Simulation summary

With r2SCAN, we obtain for Ba₃AgIn₂ (space group #65) a field gradient Vzz (Ag) of 3.61 ×10²¹ V/m², a field gradient's asymmetry (Ag) of 0.72, a field gradient Vzz (In) of -2.79 ×10²¹ V/m², a field gradient's asymmetry (In) of 0.05, a quadrupole coupling size (In) of 52.2 MHz and a highest NQR line (In) of 8.69 MHz.
Calculations on Lu₃C₂H (space group #71) with r2SCAN yield a field gradient Vzz (C) of -0.67 ×10²¹ V/m², a field gradient's asymmetry (C) of 0.74, a field gradient Vzz (H) of 0.16 ×10²¹ V/m², a field gradient's asymmetry (H) of 0.20, a quadrupole coupling size (H) of 0.011 MHz and a highest NQR line (H) of 0.009 MHz.
Calculations on YRh₂Ge₂ (space group #139) with r2SCAN yield a field gradient Vzz (Y) of -3.24 ×10²¹ V/m², a field gradient's asymmetry (Y) of 0.00, a field gradient Vzz (Rh) of -1.88 ×10²¹ V/m², a field gradient's asymmetry (Rh) of 0.00, a field gradient Vzz (Ge) of 3.79 ×10²¹ V/m² and a field gradient's asymmetry (Ge) of 0.00.
Calculations on C18H2BrClF10 (space group P-1) with r2SCAN+rVV10 yield a field gradient Vzz (Br) of 76.4 ×10²¹ V/m², a field gradient's asymmetry (Br) of 0.09, a quadrupole coupling size (Br) of 570 MHz, a highest NQR line (Br) of 286 MHz, a field gradient Vzz (Cl) of 36.6 ×10²¹ V/m² and a field gradient's asymmetry (Cl) of 0.12.
Calculations on CaNi3(CO3)4 (space group R32) with r2SCAN+U yield a field gradient Vzz (Ca) of -1.93 ×10²¹ V/m², a field gradient's asymmetry (Ca) of 0.00, a quadrupole coupling size (Ca) of 1.91 MHz, a highest NQR line (Ca) of 0.409 MHz, a field gradient Vzz (Ni) of 0.69 ×10²¹ V/m² and a field gradient's asymmetry (Ni) of 0.07.
With r2SCAN+rVV10, we obtain for NaPbBiBr₆ (space group #163) a field gradient Vzz (Bi) of 1.90 ×10²¹ V/m², a field gradient's asymmetry (Bi) of 0.00, a quadrupole coupling size (Bi) of 19.4 MHz, a highest NQR line (Bi) of 3.23 MHz, a field gradient Vzz (Br) of -19.9 ×10²¹ V/m² and a field gradient's asymmetry (Br) of 0.81.
With r2SCAN, we obtain for FePd₃Cu₂ (space group #123) a field gradient Vzz (Fe) of 1.89 ×10²¹ V/m², a field gradient's asymmetry (Fe) of 0.00, a field gradient Vzz (Cu) of 1.00 ×10²¹ V/m², a field gradient's asymmetry (Cu) of 0.00, a quadrupole coupling size (Cu) of 5.33 MHz and a highest NQR line (Cu) of 2.67 MHz.
With r2SCAN, we obtain for ScCo₄Cu (space group #216) a field gradient Vzz (Sc) of 0.00 ×10²¹ V/m², a field gradient Vzz (Co) of -3.87 ×10²¹ V/m², a field gradient's asymmetry (Co) of 0.00, a quadrupole coupling size (Co) of 39.3 MHz, a highest NQR line (Co) of 8.43 MHz and a field gradient Vzz (Cu) of 0.00 ×10²¹ V/m².
With r2SCAN, we obtain for LaCu2Ga2 (space group I4/mmm) a field gradient Vzz (La) of 3.72 ×10²¹ V/m², a field gradient's asymmetry (La) of 0.00, a quadrupole coupling size (La) of 18.5 MHz, a highest NQR line (La) of 3.97 MHz, a field gradient Vzz (Cu) of 0.49 ×10²¹ V/m² and a field gradient's asymmetry (Cu) of 0.00.
Calculations on Bi₆MgO₄(PO₄)₄ (space group #2) with r2SCAN yield a field gradient Vzz (Mg) of 3.33 ×10²¹ V/m², a field gradient's asymmetry (Mg) of 0.36, a quadrupole coupling size (Mg) of 16.0 MHz and a highest NQR line (Mg) of 4.69 MHz.
With r2SCAN, we obtain for FeCu₂Al₃ (space group #65) a field gradient Vzz (Fe) of 1.75 ×10²¹ V/m² and a field gradient's asymmetry (Fe) of 0.18.
With r2SCAN, we obtain for Rh₂TiGa (space group #139) a field gradient Vzz (Ga) of -0.29 ×10²¹ V/m², a field gradient's asymmetry (Ga) of 0.00, a quadrupole coupling size (Ga) of 1.19 MHz and a highest NQR line (Ga) of 0.596 MHz.
With r2SCAN, we obtain for Sr₂Pd₂In (space group #15) a field gradient Vzz (Sr) of -5.05 ×10²¹ V/m², a field gradient's asymmetry (Sr) of 0.98, a quadrupole coupling size (Sr) of 37.2 MHz, a highest NQR line (Sr) of 5.69 MHz, a field gradient Vzz (In) of -4.63 ×10²¹ V/m² and a field gradient's asymmetry (In) of 0.09.
With r2SCAN+rVV10, we obtain for C₄H₁₀CaN₂O₅ (space group #2) a field gradient Vzz (Ca) of -1.65 ×10²¹ V/m², a field gradient's asymmetry (Ca) of 0.91, a quadrupole coupling size (Ca) of 1.62 MHz and a highest NQR line (Ca) of 0.317 MHz.
With r2SCAN, we obtain for La5Ru3In2 (space group I213) a field gradient Vzz (Ru) of -15.3 ×10²¹ V/m², a field gradient's asymmetry (Ru) of 0.69, a quadrupole coupling size (Ru) of 170 MHz, a highest NQR line (Ru) of 47.3 MHz, a field gradient Vzz (In) of 10.8 ×10²¹ V/m² and a field gradient's asymmetry (In) of 0.00.
Calculations on Pd₂GaBi (space group #59) with r2SCAN yield a field gradient Vzz (Pd) of -5.23 ×10²¹ V/m², a field gradient's asymmetry (Pd) of 0.20, a quadrupole coupling size (Pd) of 83.5 MHz, a highest NQR line (Pd) of 24.9 MHz, a field gradient Vzz (Ga) of 5.60 ×10²¹ V/m² and a field gradient's asymmetry (Ga) of 0.85.